{"compound": "CuPdN2", "space_group": "I-42d", "method": "PET-OMat-S (machine-learned potential)", "ΔHf [eV atom⁻¹]": 0.92}